DD-PBE0 on HSE06 geometries gives N on O's site next to Si on Al's site in α-Al2O3 in R-3c (charge -1, spin 1/2, about C1 symmetry, nucleus: O with 3 Al at 1.79 to 1.91 Å, 2.37 Å from the atom with the most spin) (remark: this charge is never the stable one) a ¹⁷O hyperfine coupling (A_xx + A_yy + A_zz)/3 of -82.1 MHz, a uniaxial hyperfine constant b of the oxygen-17 nucleus (A∥ = a + 2b) of -9.80 MHz, a ¹⁷O NQCC of 2.75 MHz and a net spin within the atom's Voronoi cell of 0.074 electrons.
PBEsol on HSE06 geometries gives F substituting for O complexed with P substituting for Si in hafnium(IV) silicate (HfSiO4) in I41/amd, #141 (charge +1, spin 1/2, about Cs symmetry, nucleus: O with 1 Si at 1.65 Å and 2 Hf at 2.16 to 2.24 Å, 2.57 Å from the atom with the most spin) (remark: this charge is never the stable one) a ¹⁷O hyperfine coupling (A_xx + A_yy + A_zz)/3 of -31.9 MHz, a uniaxial hyperfine constant b of the oxygen-17 nucleus (A∥ = a + 2b) of -9.90 MHz, a ¹⁷O NQCC of 2.95 MHz and a net spin within the atom's Voronoi cell of 0.069 electrons.
HSE06 gives S on O's site next to Zr on Si's site in alpha-quartz SiO2 in P3221 (charge +1, spin 1/2, about C1 symmetry, nucleus: O with 1 Si at 1.61 Å and 1 Zr at 1.94 Å, 2.82 Å from the atom with the most spin) a ¹⁷O hyperfine coupling (A_xx + A_yy + A_zz)/3 of -14.7 MHz, a uniaxial hyperfine constant b of the oxygen-17 nucleus (A∥ = a + 2b) of -5.28 MHz, a ¹⁷O NQCC of -2.76 MHz, an electric field gradient asymmetry parameter of 0.22, a net spin within the atom's Voronoi cell of 0.034 electrons and an integrated s spin density inside the atomic PAW sphere of 0.002 electrons.
DD-PBE0 on HSE06 geometries gives Ir substituting for Zn in B4 zinc monoxide (charge +2, spin 1/2, about Cs symmetry, nucleus: O with 4 Zn at 1.94 to 1.98 Å, 5.05 Å from the atom with the most spin, mean of 2 alike) (remark: sensitive to the k-mesh; rough, as it's sensitive to the k-mesh) a ¹⁷O hyperfine coupling (A_xx + A_yy + A_zz)/3 of -2.80 MHz and a uniaxial hyperfine constant b of the oxygen-17 nucleus (A∥ = a + 2b) of -0.91 MHz.
HSE06 predicts that La substituting for Hf complexed with Mg substituting for Hf in ferroelectric orthorhombic hafnium(IV) oxide (charge 0, spin 1/2, about C1 symmetry, nucleus: O with 2 Hf at 2.03 Å and 1 La at 2.37 Å, 2.54 Å from the atom with the most spin) (remark: the electron may be partly the host's own) has a ¹⁷O hyperfine coupling (A_xx + A_yy + A_zz)/3 of -13.3 MHz, a uniaxial hyperfine constant b of the oxygen-17 nucleus (A∥ = a + 2b) of -13.9 MHz, a net spin within the atom's Voronoi cell of 0.080 electrons, an integrated s spin density inside the atomic PAW sphere of 0.002 electrons and an atomic p spin population ρ_p (PAW sphere) of 0.071 electrons.
PBEsol on HSE06 geometries predicts that Ga substituting for Mg complexed with a Mg monovacancy in rock-salt magnesium monoxide (charge 0, spin 1/2, about Cs symmetry, nucleus: O with 5 Mg at 2.00 to 2.05 Å, 3.05 Å from the atom with the most spin) (remark: HSE06, which gave the structure, may spread the hole too far) has a ¹⁷O hyperfine coupling (A_xx + A_yy + A_zz)/3 of -2.43 MHz, a uniaxial hyperfine constant b of the oxygen-17 nucleus (A∥ = a + 2b) of -10.0 MHz, a ¹⁷O NQCC of 0.99 MHz and a net spin within the atom's Voronoi cell of 0.066 electrons.
PBEsol on HSE06 geometries gives Ni substituting for Zr in m-zirconium(IV) oxide (charge -1, spin 1/2, about C1 symmetry, nucleus: O with 3 Zr at 2.10 to 2.21 Å and 1 Ni at 2.17 Å, 2.17 Å from the atom with the most spin) a ¹⁷O hyperfine coupling (A_xx + A_yy + A_zz)/3 of -47.0 MHz, a uniaxial hyperfine constant b of the oxygen-17 nucleus (A∥ = a + 2b) of -13.0 MHz, a ¹⁷O NQCC of -2.16 MHz and a net spin within the atom's Voronoi cell of 0.084 electrons.
DD-PBE0 on HSE06 geometries predicts that C substituting for O complexed with Ge substituting for Ga in β-gallium sesquioxide (charge 0, spin 1/2, on the Ga site with 4 O at a mean 1.84 Å and the O site with 3 Ga at a mean 1.87 Å, about C1 symmetry, nucleus: O with 1 Ge at 1.81 Å and 3 Ga at 2.03 to 2.22 Å, 2.96 Å from the atom with the most spin) has a ¹⁷O hyperfine coupling (A_xx + A_yy + A_zz)/3 of -6.47 MHz, a uniaxial hyperfine constant b of the oxygen-17 nucleus (A∥ = a + 2b) of -1.94 MHz, a ¹⁷O NQCC of -4.48 MHz and a net spin within the atom's Voronoi cell of 0.010 electrons.
HSE06 gives Li substituting for Zn complexed with Sn substituting for Ga in indium gallium zinc oxide (InGaZnO4) in P2/m, #10 (Ga and Zn ordered in rows, charge +1, spin 1/2, about C1 symmetry, nucleus: O with 2 Ga at 1.91 to 2.12 Å and 2 Zn at 1.97 to 2.01 Å, 2.69 Å from the atom with the most spin) a ¹⁷O hyperfine coupling (A_xx + A_yy + A_zz)/3 of -6.67 MHz, a uniaxial hyperfine constant b of the oxygen-17 nucleus (A∥ = a + 2b) of -7.34 MHz, a ¹⁷O NQCC of -2.09 MHz, an electric field gradient asymmetry parameter of 0.88, a net spin within the atom's Voronoi cell of 0.039 electrons and an integrated s spin density inside the atomic PAW sphere of 0.001 electrons.
PBEsol on HSE06 geometries predicts that Ni on Si's site in Si2N2O in Cmc21 (charge -1, spin 3/2, about C1 symmetry, nucleus: O with 1 Si at 1.59 Å and 1 Ni at 1.78 Å, 1.78 Å from the atom with the most spin) has a ¹⁷O hyperfine coupling (A_xx + A_yy + A_zz)/3 of -21.5 MHz, a uniaxial hyperfine constant b of the oxygen-17 nucleus (A∥ = a + 2b) of -5.07 MHz, a ¹⁷O NQCC of -3.42 MHz and a net spin within the atom's Voronoi cell of 0.240 electrons.
HSE06 gives Ti substituting for La in A-type lanthanum sesquioxide (charge +2, spin 1/2, about Cs symmetry, nucleus: O with 1 Ti at 1.83 Å and 3 La at 2.57 to 2.79 Å, 2.97 Å from the atom with the most spin, mean of 2 alike) a ¹⁷O hyperfine coupling (A_xx + A_yy + A_zz)/3 of -5.23 MHz, a uniaxial hyperfine constant b of the oxygen-17 nucleus (A∥ = a + 2b) of -5.38 MHz, a ¹⁷O NQCC of -0.95 MHz, an electric field gradient asymmetry parameter of 0.60, a net spin within the atom's Voronoi cell of 0.029 electrons and an integrated s spin density inside the atomic PAW sphere of 0.001 electrons.
PBEsol on HSE06 geometries predicts that Al substituting for Hf complexed with N substituting for O in ordered Hf0.5Zr0.5O2 in Pc, #7 (polar orthorhombic phase, Hf and Zr in alternate (001) planes, charge +1, spin 1/2, on the O site with 2 Hf and 1 Zr at a mean 2.11 Å, about C1 symmetry, nucleus: O with 2 Zr at 2.03 to 2.15 Å and 1 Hf at 2.09 Å, 2.61 Å from the atom with the most spin) has a ¹⁷O hyperfine coupling (A_xx + A_yy + A_zz)/3 of -8.17 MHz, a uniaxial hyperfine constant b of the oxygen-17 nucleus (A∥ = a + 2b) of -6.25 MHz, a ¹⁷O NQCC of 1.36 MHz and a net spin within the atom's Voronoi cell of 0.039 electrons.
DD-PBE0 on HSE06 geometries gives N substituting for O complexed with Si substituting for Ge in rutile germanium(IV) oxide in P42/mnm, #136 (charge 0, spin 1/2, about C2v symmetry, nucleus: O with 3 Ge at 1.89 to 1.90 Å, 2.51 Å from the atom with the most spin) a ¹⁷O hyperfine coupling (A_xx + A_yy + A_zz)/3 of 5.50 MHz, a uniaxial hyperfine constant b of the oxygen-17 nucleus (A∥ = a + 2b) of -1.12 MHz, a ¹⁷O NQCC of 7.69 MHz and a net spin within the atom's Voronoi cell of 0.000 electrons.
HSE06 predicts that Hf on Y's site next to N on O's site in cubic Y2O3 in Ia-3 (charge +1, spin 1/2, on the Y site with 6 O at a mean 2.28 Å, about C1 symmetry, nucleus: O with 4 Y at 2.24 to 2.32 Å, 3.04 Å from the atom with the most spin) has a ¹⁷O hyperfine coupling (A_xx + A_yy + A_zz)/3 of -2.22 MHz, a uniaxial hyperfine constant b of the oxygen-17 nucleus (A∥ = a + 2b) of -2.15 MHz, a ¹⁷O NQCC of -0.69 MHz, an electric field gradient asymmetry parameter of 0.17, a net spin within the atom's Voronoi cell of 0.011 electrons and an atomic p spin population ρ_p (PAW sphere) of 0.010 electrons.